HSE06 with independent particles, at long wavelengths run on scandium niobate [I4̄m2, no. 119], wavelength: 193 finished: independent-particle refractive index n(λ → ∞) from the HSE06 band structure = 2.04, zero-frequency IPA birefringence from the HSE06 band structure = 0.004